the gas-phase dissociative electron attachment e⁻ + WCl5(OH) → WCl4(OH)⁻ + Cl / ωB97M-V//ωB97X-D3(BJ) (remark: not checked against measurements; far from the other functionals) / 0 K thermochemical limit for the reaction -1.39 eV
single Mn atom on S-deficient freestanding monolayer 1H-NbS2, one S atom removed from the top surface / RPBE on rev-vdW-DF2 geometries (remark: the same calculation in r2SCAN+rVV10 missed its lab check) / binding energy at the most stable site, relative to the free atom (positive = bound) 2.96 eV / energy of the transition state for crossing the sheet, with the free atom as zero -0.94 eV / energy at the global minimum site vs. adatom on the pristine sheet 0.43 eV / energy at the top of the pass-through path measured from the adatom state on the pristine monolayer 2.45 eV
amorphous ternary oxide containing gallium and zinc in a mole ratio of 5 to 1, O atom (neighbours Ga at 1.86 Å (which has 3 O), Ga at 1.88 Å (4 O), Zn at 1.97 Å (4 O); 2.98 Å from the defect) at an O vacancy (charge +1; the missing O was bonded to 2 Ga and 1 Zn; nearest metals Ga at 1.5 Å, Zn at 2.3 Å, Ga at 2.4 Å, Ga at 3.0 Å and Zn at 3.5 Å) / HSE06 on r2SCAN geometries (remark: a learned potential made the glass; this form is never the stable one in HSE06) / s-orbital spin population in the atom's PAW sphere 0.006 electrons / p-projected spin density integrated over the atomic PAW sphere 0.038 electrons
extra H atom at an interstitial site near the amorphous ZrO2/amorphous Al2O3 interface, host a-Al2O3, depth from interface 1: 0.6 Å, bonded neighbors: 1 O at q = +1, 2 Zr at q = -1 / TASK (remark: one site in one model; one charge is only metastable; the same calculation in HSE06 missed its lab check) / (+1/0) charge transition level above the a-ZrO2 VBM 5.03 eV
amorphous HfO2 with 6.7 OH per nm², reaction C3H7Cl2Si* + H* → C3H8 + Cl2Si* at a full inhibitor layer of trichloro(propyl)silane (bound by Si(nPr)Cl3 + H* → SiC3H7Cl2* + HCl; 2.5 per nm²), 1.19 nm² cell / transition-state theory on optB88-vdW//r2SCAN+rVV10 (remark: r2SCAN+rVV10 missed its lab check on layers' densities and losses; a lower path may exist; one patch of a glass that a learned potential made; the loss may only thin the layer; with estimated vibrations) / log10(r_net / s⁻¹) per site at 150 °C, competing reactions neglected -13.6 / log10(r_net / s⁻¹) per site at 250 °C, competing reactions neglected -8.6 / log10(r_net / s⁻¹) per site at 350 °C, competing reactions neglected -5.2 / log10(r_net / s⁻¹) per site at 450 °C, competing reactions neglected -2.8
EtSH adsorbed on Si(100)-(2×1), with one H on each dimer atom, non-dissociative adsorption, θ = 0.85 nm⁻² / r2SCAN+rVV10 / nearest nonbonded approach of adsorbate S to surface H 2.91 angstrom
amorphous In-Ga-Zn oxide (In:Ga:Zn = 1:1:2), O atom (of a hydroxyl; neighbours Ga at 1.97 Å (which has 5 O), Zn at 2.10 Å (4 O), Zn at 2.21 Å (4 O); H at 0.971 Å; 0.97 Å from the defect) at interstitial H (charge +1; as a hydroxyl; nearest metals Ga at 2.3 Å, Zn at 2.4 Å, Zn at 2.5 Å, Zn at 2.6 Å and In at 3.1 Å), 1 eV broadening, energy scale calibrated to ZnO's measured peak / LAK with a full core hole on r2SCAN geometries (remark: such values missed their lab check; a learned potential made the glass) / O K-edge XANES onset energy at σ = 0.25 Mb 533.41 eV / centroid energy of the O K-edge absorption spectrum between 528 and 548 eV 539.13 eV / O K-edge NEXAFS peak position (1st of 3) 535.4 eV / O K-edge XAS peak position (peak 2 of 3) 538.9 eV / O K-edge XAS peak energy E_peak (3rd of 3) 542.4 eV
amorphous Al2O3 with an OH coverage of 7.2 nm⁻², etch step *Al + *OH + HCl(g) → *Al-Cl + H2O(g) (HCl turning OH into H2O), cell area 1.11 nm² / r2SCAN+rVV10 (remark: one patch of a glass that a learned potential made; the surface is metastable, as it has a lower form) / ZPE(separated products) − ZPE(separated reactants) 0.05 eV
clean Ru(0001) surface, reaction Ru(dmbd)(CO)3 → Ru(dmbd)(CO)3* (between the inhibitors; Ru(dmbd)(CO)3 = tricarbonyl(2,3-dimethylbutadiene)ruthenium) at a full inhibitor layer of aniline (bound by aniline → C6H6N* + ½ H2; 1.9 per nm²), in-plane cell area 1.57 nm², pressure of the gas 10 Pa / transition-state theory on r2SCAN+rVV10 (remark: not checked against measurements; from a constrained structure, not a true saddle; the top may be a constrained point on the way into the layer; with estimated vibrations) / log10(ν / s⁻¹) of the reaction out of the adsorbed state at 250 °C 12.1 / common logarithm of the forward reaction rate coefficient (per second, from the adsorbed state) at 250 °C 8.4
SiH3(NiPr2) on mono-H-terminated Ge(100)-(2×1), both dimer atoms carrying one H each, non-dissociative adsorption, θ = 0.78 nm⁻² / RPBE-D3//r2SCAN+rVV10 (remark: not checked against measurements) / adsorption energy (negative if bound) -0.44 eV
α-cristobalite SiO2(101) at a coverage of 4.9 NH2 nm⁻², band of the N-H stretch of NH2 bonded to Hf and Si (the lower in wavenumber of 2 such; one mode per cell) at the reacting site after the step N-H* + HfCl4 → N-HfCl3* + HCl, simulation cell of 1.6 nm² / HSE06-D3(BJ) (remark: not checked against measurements; one of several forms of this termination; the product may have lower forms) / IR intensity per cell with the field normal to the surface 0.0 km/mol
cobalt at a Σ5 coincidence-site-lattice symmetric tilt boundary in fcc Rh, (210) plane and [001] tilt axis, occupying Rh lattice sites, 6.19 solutes per nm² / LDA + Landauer transport (remark: the same calculation in r2SCAN missed its lab check on pure metals' clean boundaries; what a magnetic solute adds depends strongly on the functional; may not be converged) / segregation-induced change in GB specific resistance 0.14 fΩ m² / areal resistance 0.457 fΩ m² / 1 − T̄ (T̄ = mean electron transmission probability) 51.7 % / Landauer conductance divided by cross-sectional area 1.133 ×10¹⁵ S/m²
low-density amorphous structure of InGaZnO4 at 4.75 grams per cubic centimetre, H atom (neighbours In at 1.83 Å (which has 5 O), In at 2.11 Å (5 O); nearest O at 2.63 and 2.73 Å) at an O vacancy holding one H (charge -1; as H on metal; the missing O was bonded to 3 In; nearest metals In at 2.0 Å, In at 2.2 Å, In at 2.3 Å, Ga at 3.2 Å and Zn at 3.6 Å) / HSE06 on r2SCAN geometries (remark: such values missed their lab check, which had only other elements; a learned potential made the glass; it may ionize in a larger cell; metals trap two of the electrons, and in HSE06 such forms are almost never as stable as charge +1) / electric quadrupole coupling constant C_Q of the ²H nucleus 0.047 MHz / electric field gradient asymmetry parameter 0.16
low-k organosilicate glass (SiCOH) with a 1:3 CH3:Si ratio (Si30C10O55H30 supercell), reaction Si-O + HCl → Si-Cl + H-O of one molecule with one Si-O bond, lowest located in a site search for this bond type / rev-vdW-DF2 on r2SCAN+rVV10 geometries (remark: barely checked against measurements; the glass is a bond-switching model; probably about 0.2 eV too low, to judge by coupled cluster on molecules) / ΔE‡ (relative to the separated gas molecule and glass) 0.78 eV
hydroxylated m-ZrO2(-111) with 4.5 bridging OH/nm², HfCl4 adsorbed on a full inhibitor layer of (dimethylamino)trimethylsilane (bound by SiMe3(NMe2) + H* → SiC3H9* + C2H7N; 3.0 per nm²), less one molecule per cell,, supercell area of 1.33 nm² / HSE06-D3(BJ)//r2SCAN+rVV10 (remark: not checked against measurements; includes a rearrangement of the surface) / molecular adsorption energy (negative if bound) -2.56 eV
β-Si3N4(0001) with 6.0 NH2 and 6.0 NH per nm², reaction N-Si(SiCl3)Cl2* + H → N-Si(SiCl3)Cl* + HCl (ligand's removal by a hydrogen atom; following N-H* + Si2Cl6 → N-Si(SiCl3)Cl2* + HCl; the grafted Si is bonded to one NH of the surface; SiCl3 = trichlorosilyl), 1.50 nm² cell / transition-state theory on ωB97M-V//r2SCAN+rVV10 with a CCSD(T) cluster correction (remark: not checked against measurements) / log10 of the rate in s⁻¹ per unoccupied site for gas-phase reactant at 1 Torr crossing the barrier at 100 °C -6.0 / log10 of the rate in s⁻¹ per unoccupied site for gas-phase reactant at 1 Torr crossing the barrier at 200 °C -3.6 / log10 of the rate in s⁻¹ per unoccupied site for gas-phase reactant at 1 Torr crossing the barrier at 300 °C -2.0 / log10 of the rate in s⁻¹ per unoccupied site for gas-phase reactant at 1 Torr crossing the barrier at 400 °C -0.9